{"formula": "oxygen vacancy with 2 incorporated hydrogen atoms near the interface of amorphous HfO2 on amorphous In3GaZn2O8", "case": "at a depth of 0.5 Å in amorphous In3GaZn2O8 from interface 2", "xc": "HSE06 hybrid DFT", "remark": "one site in one model; the defect moves or rebonds away from this site; a lower structure may be missing; the passivant doesn't stay bonded at the defect; its depth differs with its charge; not checked against measurements", "binding energy (positive if bound) relative to 2 separate atoms of interstitial H 6.3 Å into the amorphous In3GaZn2O8 (Fermi level at the VBM of amorphous In3GaZn2O8) [eV]": -0.89, "binding energy (positive if bound) relative to 2 separate atoms of interstitial H 6.3 Å into the amorphous In3GaZn2O8 (Fermi level at mid-gap of amorphous In3GaZn2O8) [eV]": -0.89, "binding energy (positive if bound) relative to 2 separate atoms of interstitial H 6.3 Å into the amorphous In3GaZn2O8 (Fermi level at the CBM of amorphous In3GaZn2O8) [eV]": -0.89}